Formula; Space group; System; measured; Functional; Remark; Result
Ba2CuAuO4; P4/mmm; -; -; HSE06; -; average volume per atom 17.1 Å³/atom
Hg2As3P; Pc; -; -; PBEsol; doubtful; direction-averaged hole mass m_h (harmonic mean) 0.500 m₀
rock salt GaN; -; -2% [001] uniaxial strain; unstrained GaN (P63mc): band gap = 3.4 eV (bulk); HSE06; -; calculated smallest valence-to-conduction band gap at the same k-point 4.113 eV
TiMoAlN; No. 187; -; -; PBEsol; -; "C33 330.3 GPa; C44 122.8 GPa; Poisson's ratio (Voigt–Reuss–Hill average) 0.243; speed of sound (longitudinal, polycrystalline) 7.478 km/s; speed of sound (shear waves, polycrystal) 4.357 km/s; elastic-constant Debye temperature T_D 613.9 K"